| formula | symmetry | system | functional | remark | result |
|---|---|---|---|---|---|
| elementary step CH3CHCHC* + * → CH2CHCHC* + H* on Rh(211) | - | - | optB88-vdW//rev-vdW-DF2 | the same calculation in rev-vdW-DF2 missed its lab check | intrinsic activation energy of the surface step, from the adsorbed reactant 0.37 eV |
| SiC | F-43m | in tension along [100], other stresses relaxed | PBEsol | not checked against measurements | engineering strain corresponding to the ideal tensile strength 32.5 % |
| clean GaSb(110) surface | - | reaction As (adatom) + Sb (top layer) → As (top layer) + Sb (adatom) (an adatom's exchange into the top layer), 1.58 nm² supercell | r2SCAN+rVV10 | not checked against measurements; a lower path may exist | activation barrier 0.71 eV; reverse barrier 0.83 eV; effective energy barrier (largest climb from any state to any later state on the path) 0.71 eV |
| CH2-bridged OSG (SiCOH) with CH2 at 25% of the bridging sites (modeled as Si32C16O48H32) | - | reaction Si-C + H2O → Si-OH + H-C of one molecule with one Si-C bond, one bond selected for low E_TS, r = 1.84 Å, θ(Si–C–X) = 105°/113°/122°, nearest neighbors of attacked Si: 2 O and 2 C, of leaving C: 2 H and 2 Si | r2SCAN+rVV10 | this method missed its lab check on reaction energies; the glass is a bond-switching model | G(products) − G(reactants) at 25 °C with each gas at 1 bar -0.05 eV; G(products) − G(reactants) at 400 °C with each gas at 1 bar 0.57 eV; G(products) − G(reactants) at 900 °C with each gas at 1 bar 1.36 eV |